Calculated properties

HSE06 gives La on Hf's site next to interstitial Cu in monoclinic HfO2 (P21/c) (net spin 0 μB at charge +2 and 1 μB at charge +1, in a metastable form at charge +1) (remark: the host also self-traps holes; such barriers missed their lab check, and real ones can be far lower) a classical capture barrier from the configuration-coordinate curves (hole capture at charge +1) of 0.00 eV and a Marcus capture barrier (hole capture at charge +1) of 0.00 eV.

DD-r2SCAN gives a Ta_Al center in sapphire (Al2O3) (net spin 2 μB at charge 0 and 3 μB at charge -1) (remark: such barriers missed their lab check, and real ones can be far lower) a classical capture barrier from the configuration-coordinate curves (electron capture at charge 0) of 0.36 eV and a Marcus capture barrier (electron capture at charge 0) of 0.32 eV.

HSE06 predicts that a N_i center in monoclinic ZrO2 (net spin 0 μB at charge -1 and 1 μB at charge -2) (remark: a lower electronic state was found; one charge is never the lowest (negative U); one vibration describes it poorly; the host also self-traps holes; such barriers missed their lab check, and real ones can be far lower) has a classical capture barrier from the configuration-coordinate curves (hole capture at charge -2) of 0.73 eV.

DD-r2SCAN predicts that a v_Al-v_N pair in wurtzite AlN (net spin 1 μB at charge +3 and 0 μB at charge +2, in a metastable form at charge +2) (remark: the spin is unsure; may be a broken-symmetry spin state; the carrier changes its orbital on the way; such barriers missed their lab check, and real ones can be far lower) has a classical capture barrier from the configuration-coordinate curves (hole capture at charge +2) of 0.01 eV and a Marcus capture barrier (hole capture at charge +2) of 0.02 eV.